Computed values

transition-state theory on rev-vdW-DF2//r²SCAN+rVV10 gives the ligand transfer O* + BBr3 → O-BBr2* + Br*, which hands Br to a top Si atom (originally bonded to 4 O) on amorphous SiO2 with 1.4 free OH per nm² (1.45 nm² cell) (remark: not checked against measurements; one patch of a glass that a learned potential made; the site is in a strained three-membered ring; the surface is metastable, as it has a lower form) a log10 of the rate of crossing the barrier in s⁻¹ (from the gas at 1 Torr, per free site, 150 °C) of 1.7, a log10 of the rate of crossing the barrier in s⁻¹ (from the gas at 1 Torr, per free site, 250 °C) of 1.5, a log10 of the rate of crossing the barrier in s⁻¹ (from the gas at 1 Torr, per free site, 350 °C) of 1.5, a log10 of the rate constant of crossing the barrier in s⁻¹ (from the adsorbed state, 150 °C) of 9.3, a log10 of the rate constant of crossing the barrier in s⁻¹ (from the adsorbed state, 250 °C) of 9.9 and a log10 of the rate constant of crossing the barrier in s⁻¹ (from the adsorbed state, 350 °C) of 10.3.
transition-state theory on HSE06-D3(BJ)//r²SCAN+rVV10 predicts that the reaction Ge2H6(g) → Ge2H5* + H* (dissociative adsorption) at the two atoms of the upper terrace's last dimer (bare Si and bare Si) on clean, stepped (001) surface of silicon (2×1, SB steps, rebonded edge) (4.73 nm² surface cell) (remark: r2SCAN+rVV10 missed its lab check on barriers; the steps were kept buckled, though a level form with spins is lower in some methods) has a log10 of the rate of crossing the barrier in s⁻¹ (from the gas at 1 Torr, per free site, 400 °C) of 4.3, a log10 of the rate of crossing the barrier in s⁻¹ (from the gas at 1 Torr, per free site, 600 °C) of 3.7, a log10 of the rate of crossing the barrier in s⁻¹ (from the gas at 1 Torr, per free site, 800 °C) of 3.3, a log10 of the rate of crossing the barrier in s⁻¹ (from the gas at 1 Torr, per free site, 1000 °C) of 3.1, a log10 of the rate constant of crossing the barrier in s⁻¹ (from the adsorbed state, 400 °C) of 8.3 and a log10 of the rate constant of crossing the barrier in s⁻¹ (from the adsorbed state, 600 °C) of 9.2.
transition-state theory on RPBE//r²SCAN+rVV10 gives the etch step (*Ge)2(*GeH)Ge(OH) + HCl(g) → (*Ge)(*GeH)GeCl(OH) + *GeH (HCl breaking the Ge-Ge back bond) on (100)-oriented germanium (2×1 surface, 1 OH + 1 H on each dimer, all OH on one side of the dimer row) (Ge with initial-state bonds to O at 1.80 Å and to Ge at 2.44, 2.45 and 2.52 Å, 2.45 Å bond cleaving, in a 1.28 nm² cell) (remark: r2SCAN+rVV10 missed its lab check on barriers; a higher saddle may lie on the way; a lower path may exist; the saddle covers only a later part of the step) a log10 of the rate of crossing the barrier in s⁻¹ (from the gas at 1 Torr, per free site, 25 °C) of -30.4, a log10 of the rate of crossing the barrier in s⁻¹ (from the gas at 1 Torr, per free site, 250 °C) of -16.1 and a log10 of the rate of crossing the barrier in s⁻¹ (from the gas at 1 Torr, per free site, 600 °C) of -8.3.
transition-state theory on rev-vdW-DF2//r²SCAN+rVV10 predicts that the reaction O-H* + InMe3 → O-InMe2* + CH4 (first ligand exchange) on hydroxylated monoclinic ZrO2(-111), with 2.3 terminal OH, 2.3 bridging OH and 2.3 H2O per nm² (1.33 nm² cell) (remark: r2SCAN+rVV10 missed its lab check on barriers) has a log10 of the rate of crossing the barrier in s⁻¹ (from the gas at 1 Torr, per free site, 100 °C) of 3.1, a log10 of the rate of crossing the barrier in s⁻¹ (from the gas at 1 Torr, per free site, 200 °C) of 2.3, a log10 of the rate of crossing the barrier in s⁻¹ (from the gas at 1 Torr, per free site, 300 °C) of 1.8 and a log10 of the rate of crossing the barrier in s⁻¹ (from the gas at 1 Torr, per free site, 400 °C) of 1.5.
transition-state theory on r²SCAN+rVV10 gives the reaction CH4(g) → CH3* + H* (dissociative adsorption; CH3 goes to the In adatom and H to the N rest atom) at an adatom and the nearest rest atom (bare In and bare N) on 2×2 In adatom structure of clean InN(000$\bar{1}$) (1.30 nm² surface cell) (remark: this method missed its lab check on barriers; a spin crossing wasn't calculated) a log10 of the rate of crossing the barrier in s⁻¹ (from the gas at 1 Torr, per free site, 400 °C) of 3.2, a log10 of the rate of crossing the barrier in s⁻¹ (from the gas at 1 Torr, per free site, 550 °C) of 3.5 and a log10 of the rate of crossing the barrier in s⁻¹ (from the gas at 1 Torr, per free site, 700 °C) of 3.9.
transition-state theory on RPBE//r²SCAN+rVV10 gives the reaction O-SiHCl2* + H2O → O-SiHCl(OH)* + HCl (co-reactant's ligand exchange; following O-H* + SiHCl3 → O-SiHCl2* + HCl; the grafted Si is bonded to one O of the surface) on amorphous InGaZnO$_{4}$ with 6.9 OH groups per square nanometer (1.16 nm² surface cell) (remark: r2SCAN+rVV10 missed its lab check on barriers; a higher saddle may lie on the way; a lower path may exist; one patch of a glass that a learned potential made) a log10 of the rate of crossing the barrier in s⁻¹ (from the gas at 1 Torr, per free site, 100 °C) of -15.1, a log10 of the rate of crossing the barrier in s⁻¹ (from the gas at 1 Torr, per free site, 200 °C) of -11.7, a log10 of the rate of crossing the barrier in s⁻¹ (from the gas at 1 Torr, per free site, 300 °C) of -9.5, a log10 of the rate of crossing the barrier in s⁻¹ (from the gas at 1 Torr, per free site, 400 °C) of -7.9, a log10 of the rate constant of crossing the barrier in s⁻¹ (from the adsorbed state, 100 °C) of -6.9 and a log10 of the rate constant of crossing the barrier in s⁻¹ (from the adsorbed state, 200 °C) of -2.9.
transition-state theory on RPBE//r²SCAN+rVV10 predicts that the reaction Ga(CH3)3(g) + H* → Ga(CH3)2* + CH4(g) (exchange with a surface group; the two bonds swap partners) at a surface Sn atom next to Ge on H-terminated Ge(001)-(2×1) (2.56 nm² surface cell) (remark: not checked against measurements) has a log10 of the rate of crossing the barrier in s⁻¹ (from the gas at 1 Torr, per free site, 300 °C) of -9.7, a log10 of the rate of crossing the barrier in s⁻¹ (from the gas at 1 Torr, per free site, 400 °C) of -8.2 and a log10 of the rate of crossing the barrier in s⁻¹ (from the gas at 1 Torr, per free site, 500 °C) of -7.1.
transition-state theory on HSE06-D3(BJ)//r²SCAN+rVV10 with a ωB97M-V cluster correction gives the reaction N-SiH2(NEt2)* + NH2 → N-SiH(NH2)(NEt2)* + H (ligand's substitution by a radical; following N-H* + SiH2(NEt2)2 → N-SiH2(NEt2)* + HNEt2; the grafted Si is bonded to one NH of the surface) on β-Si$_{3}$N$_{4}$(0001) with mixed NH$_{2}$ (6.0 per nm²) and NH (6.0 per nm²) termination (1.50 nm² surface cell) (remark: not checked against measurements; a barrierless path may exist; a higher saddle may lie on the way; a lower path may exist) a log10 of the rate of crossing the barrier in s⁻¹ (from the gas at 1 Torr, per free site, 100 °C) of -0.4, a log10 of the rate of crossing the barrier in s⁻¹ (from the gas at 1 Torr, per free site, 200 °C) of 0.2, a log10 of the rate of crossing the barrier in s⁻¹ (from the gas at 1 Torr, per free site, 300 °C) of 0.6 and a log10 of the rate of crossing the barrier in s⁻¹ (from the gas at 1 Torr, per free site, 400 °C) of 0.9.